First-principles data

compound & space group & case & functional & result \\
\hline
zirconium nickel arsenide (Zr$_{2}$NiAs$_{4}$) & P$\bar{4}$m2 & - & OFR2 & formation energy -0.87 eV/atom \\
calcium indium selenide (CaIn$_{2}$Se$_{4}$) & Fd$\bar{3}$m & - & DD-RSH-CAM & calculated energy gap 2.14 eV \\
TiGeSi & Cmmm & on the lattice of WGeSi & r2SCAN meta-GGA & N(E) within ~0.2 eV of E$_{F}$ 0.752 states/eV per atom; ħω_p (directional average) 5.904 eV; ρ$_{0λ}$ averaged over transport directions 7.968 10⁻¹⁶ Ω m² \\
strontium hafnium cobalt arsenide (SrHfCoAs$_{2}$) & I$\bar{4}$m2 & - & HISS & atomic volume 22.0 Å³ per atom \\